Calculated properties

[r2SCAN meta-GGA] Sr2CaPbTe4 [P2/m], +0.5% [001] uniaxial strain: distance from Pb to its farthest first-shell neighbor = 3.281 Å, average transverse strain = -0.145 %
[r2SCAN meta-GGA] MgPbSn2Te4 [P2/m], biaxial ε∥ = +1.5%, (001) plane: distance from Pb to its farthest first-shell neighbor = 3.218 Å, strain along the (001) plane normal = -1.440 %
[r2SCAN meta-GGA] PbCO2Cl [C2/m], biaxial ε∥ = -2%, (010) plane: distance from Pb to its farthest first-shell neighbor = 2.694 Å, strain along the (010) plane normal = 1.379 %
[r2SCAN meta-GGA] Pb2Cd2S3Te [Pm], +3% uniaxial strain along [010]: distance from Pb to its farthest first-shell neighbor = 3.110 Å, average transverse strain = -0.932 %
[r2SCAN meta-GGA] BaPb3S4 [Cmmm]: distance from Pb to its farthest first-shell neighbor = 3.047 Å
[r2SCAN meta-GGA] orthorhombic lead chloride: distance from Pb to its farthest first-shell neighbor = 3.124 Å